* ScNiP (Pnma, #62): r2SCAN net spin moment 0.00 Bohr magnetons per atom
* Mg5Zn3Se16 (R-3, #148): r2SCAN net spin moment 0.00 Bohr magnetons per atom
* DySb2AsSe5S (P21/m, #11): r2SCAN+rVV10 (remark: 4f moments left out) net spin moment 0.00 Bohr magnetons per atom
* YCuZnAsP (P3m1, #156): r2SCAN net spin moment 0.00 Bohr magnetons per atom
* ScAsTe (Pnma, #62): r2SCAN net spin moment 0.00 Bohr magnetons per atom
* Lu2Sc4SiS5 (C2/m): r2SCAN net spin moment 0.00 Bohr magnetons per atom
* ScSbO3 (Pna21, #33): r2SCAN net spin moment 0.00 Bohr magnetons per atom
* HgCdZn (Fmmm, #69): r2SCAN+rVV10 net spin moment 0.00 Bohr magnetons per atom